Simulation summary

Formula	System	Method	Remark	Principal value of A(²⁵Mg) with the lowest magnitude [MHz]	Principal value of A(²⁵Mg) with the second-largest magnitude [MHz]	²⁵Mg principal hyperfine coupling constant of largest magnitude [MHz]
monoclinic hafnium oxide	C atom occupying an O lattice site next to a Mg atom occupying a Hf lattice site, charge -1, spin 1/2, on the O site with 3 Hf at a mean 2.08 Å, about C1 symmetry, nucleus: Mg with 6 O at 2.10 to 2.30 Å and 1 C at 2.34 Å, part of the defect, 2.34 Å from the atom with the most spin	HSE06 hybrid DFT	this charge is never the stable one; the isotropic part lacks core polarization	-0.24	-0.39	-1.48